Simulation summary

InTi8 (I4/mmm) was studied in N12 (remark: doubtful: it includes the strain energy of another functional's geometry), where its energy of formation equals 0.0 eV/atom.

Within SevenNet-l3i5 (machine-learned potential), Ni2CoMo2Si4 (P-3m1) is found to have an energy of formation of -0.3 eV/atom.

Ni2Co3Ir (P3m1) was studied in PBEsol, where its calculated band gap equals 0.0 eV.

Within PBEsol, a neutral missing N atom (VN) (next to 1 Mg and 3 Sc) in SnSc6MgN8 (P-42m) (32-atom simulation cell) is found to have a calculated gap between filled and empty levels of 0.000 eV.

The (110) surface of In2GeTe (I-42d) (6.8 Å film) was studied in HSE06, where its calculated band gap equals 0.9 eV.

Within LDA, ZrTeHI (R3m) is found to have a mean electron mass of 0.61 m_e.

Within LDA, a (010) slab of ZnCu2SiSSe3 (Cm) (7.7 Å slab) is found to have a calculated smallest direct gap of 1.152 eV.

A (10-11) slab of Co6V7 (R-3m) (8.0 Å slab) was studied in PBEsol, where its surface energy equals 3.3 J/m2.

A neutral V vacancy (site 3 of 3) in a sheet of WV3Se8 (36-atom cell) was studied in PBEsol, where its density of states within about 0.4 eV of the Fermi level equals 0.545 states/eV per atom, its spin polarisation near the Fermi level equals -7.69 %, its net spin moment of the cell equals 5.048 μB and its largest spin moment on one atom equals 0.798 μB.

A (110) slab of AuGeP2 (I-42d) (7.8 Å slab) was studied in HSE06, where its calculated band gap equals 0.4 eV.

Nb-site W (WNb) in Nb4BSi (P4/mcc) (sublattice concentration 1/16) was studied in MS1 (remark: doubtful: the cells may differ in a second way, such as a distortion that only some of them made, so their differences needn't come from the stated change), where its density of states within about 0.4 eV of the Fermi level equals 0.473 states/eV per atom.

A 2D form of ordered Hf0.25Zr0.25Ti0.5Se2 was studied in HSE06, where its mean distance to the nearest neighbour equals 2.583 Å, its height between the outermost atoms equals 3.109 Å, its lattice constant a equals 7.329 Å, its lattice constant b equals 12.70 Å, its mean distance from Hf to its 6 nearest neighbours equals 2.648 Å and its mean distance from Zr to its 6 nearest neighbours equals 2.667 Å.